Simulation summary

* Re diffusion along the Ru(0001)/Ti-terminated TiN(111) coincidence interface, 16:13 lattice match, 13.9° rotation, strains of 0.3% and 0.3% in TiN: RPBE (remark: the same calculation in r2SCAN missed its lab check; an idealized interface) migration energy of the Re–vacancy pair on Ru sites along [21̄1̄0] 2.68 eV, migration energy of the Re–vacancy pair on Ru sites along [011̄0] 2.68 eV